Formula  Space group  Case  Functional  Remark  Result
carborundum  P6$_{3}$mc  interstitial Si at the threading edge (a-type) dislocation, 4H form, slip vector 1/3⟨11-20⟩ on (1$\bar{1}$00), line sense along [0001], best core structure found by energy, defect repeat distance along the line 10.1 Å  DFT-r2SCAN  this method missed its lab check in Si; may not be converged with the cell's size; a better reconstructed core would probably bind less; may include the metastable core's own relaxation  binding energy to the dislocation (positive if they attract, Fermi level 0.69 eV above the valence band) 9.79 eV; binding energy to the dislocation (positive if they attract, Fermi level 1.38 eV above the valence band) 10.83 eV
MgZnO$_{2}$ in space group Pmc2₁ with 3.12% Ce substitution on the Zn sublattice, 6.6×10²⁰ cm⁻³  -  ordered alloy supercell, periodic charge-neutral doping, pristine r2SCAN lattice constants, SOC not included  TASK on r²SCAN geometries  not checked against measurements  share of the conduction band edge on Ce 6.1 %; spin splitting of the conduction band edge (minority minus majority) 0.026 eV